Simulation summary

SrGeO3 in Pm-3m
functional: the Wannier-Mott model (on r2SCAN's masses and permittivity)
binding energy of the exciton by the Wannier-Mott model: 0.100 eV
radius of the exciton by the Wannier-Mott model: 16.7 Å